DFT results

interstitial H near Si3N4 on polar Al0.25Ga0.75N faces (1.7 Å into the amorphous Si3N4 from interface 1, the metal face, (0001), of Al0.25Ga0.75N against Si3N4, bonded to 1 N at charge +1, bonded to 1 Ga at charge -1) was studied in HISS (remark: one site in one model; the defect moves or rebonds away from this site; the same calculation in HSE06 missed its lab check), where its +1/-1 trap level above the Al0.25Ga0.75N valence band edge equals 3.50 eV.
Within DFT-HSE06, V_O near the Al2O3/Al0.25Ga0.75N(0001) interface (amorphous Al2O3 on Al0.25Ga0.75N(000-1) (N face), interface no. 2, 3.2 Å from the interface into the Al2O3, site with 3 Al nearest neighbours) (remark: one site in one model; includes a wider rearrangement of the stack; not converged with the cell's size; a lower structure may be missing; this method missed its lab check) is found to have a +2/+1 trap level above the Al0.25Ga0.75N valence band edge of 2.81 eV, an E_CBM(Al0.25Ga0.75N) − ε(+2/+1) of 0.90 eV, an E(+2/+1) − EV, with EV of amorphous Al2O3 of 3.59 eV and an EC − Et (+2/+1, a-Al2O3) of 1.85 eV.